Computed values

Si(100)-(2×1), with one H on each dimer atom, band of the antisymmetric deformation of CH3 bonded to C (mixed with the antisymmetric deformation of CH3 bonded to O; 4 modes per cell) at the reacting site after the step Si-H* + Hf(MeCp)2Me(OMe) → Si-Hf(MeCp)2(OMe)* + CH4, 1.2 nm² cell | DFT (PBEsol) (remark: not checked against measurements; the product may have lower forms; rough, from few k-points) | infrared intensity (per cell, summed over both in-plane directions) 14 km/mol
a-HfO2 terminated by OH at an areal density of 6.7 nm⁻², band of the O-H stretch of hydrogen-bonded OH bonded to Hf (one mode per cell) at the reacting site before the step O-H* + MoO2Cl2 → O-MoO2Cl* + HCl, slab model with a cell area of 1.2 nm² | r2SCAN+rVV10 (remark: not checked against measurements; one small patch, and a learned potential made the glass) | infrared intensity (per cell, field normal to the surface) 35 km/mol
clean Ru(0001) surface, band of the antisymmetric C-H stretch of CH3 bonded to C (4 modes per cell) at the reacting site before the step ZnEt* → Zn* + Et* (earlier: ZnEt2 dissociates at its bond to Et), slab model with a cell area of 1.0 nm² | r2SCAN+rVV10 (remark: not checked against measurements) | infrared intensity (per cell, field normal to the surface) 24 km/mol
clean Mo(110) surface, band of the wag of H bonded to Mo and Si (2 modes per cell) at the reacting site after the step SiH2Cl2 → SiH2Cl* + Cl*, slab model with a cell area of 1.1 nm² | rev-vdW-DF2 (remark: not checked against measurements; the product may have lower forms) | infrared intensity (per cell, field normal to the surface) 0.4 km/mol
bare Ir(111), band of the symmetric C-H stretch of CH2 bonded to C and Ir (one mode per cell) at the reacting site after the step Ru(EtCp)2 → C14H17Ru* + H* (Ru(EtCp)2 dissociates at a C-H bond of an ethyl's CH3), 1.0 nm² cell | rev-vdW-DF2 (remark: not checked against measurements; the product may have lower forms) | infrared intensity (per cell, field normal to the surface) 0.0 km/mol
bare α-Al2O3(0001), band of the Mo-O stretch of O bonded to two Al and Mo (mixed with the skeletal bend at Al bonded to six O; one mode per cell) at the reacting site after the step MoF6 → MoF5* + F*, 1.4 nm² cell | DFT (PBEsol) (remark: not checked against measurements; the product may have lower forms) | infrared intensity (per cell, field normal to the surface) 31 km/mol
(101) surface of α-cristobalite SiO2 with 4.9 Q³ silanols/nm², band of the Si-O stretch of OH bonded to Si (mixed with the motion of the slab's own bonds; bend of OH bonded to Si; the higher in wavenumber of 2 such; 6 modes per cell) at the reacting site after the step Hf-O-H* + HfCl4 → Hf-O-HfCl3* + HCl (earlier: HfCl4 binds at O-H and loses Cl as HCl, then H2O replaces the grafted group's Cl with OH, releasing HCl (three times)), slab model with a cell area of 1.6 nm² | DFT (PBEsol) (remark: not checked against measurements; the product may have lower forms) | infrared intensity (per cell, field normal to the surface) 100 km/mol
β-Si3N4(0001) with 6.0 NH2 and 6.0 NH per nm², band of the twist of NH2 bonded to Ru and Si (mixed with the wag of NH2 bonded to Ru and Si; one mode per cell) at the reacting site after the step Ru(chd)(CO)3 → Ru(chd)(CO)2* + CO (chd = 1,3-cyclohexadiene), 1.5 nm² cell | rev-vdW-DF2 (remark: not checked against measurements; the product may have lower forms) | infrared intensity (per cell, field normal to the surface) 15 km/mol